Calculations on Sr on Al's site in Ga3AlP4 (P-43m) (an ordered alloy) with r2SCAN meta-GGA (remark: this charge state isn't settled) yield a dNN(Sr–P) at q = +1 of 2.80 angstrom and a displacement of Sr from the lattice site in charge state +1 of 0.59 angstrom.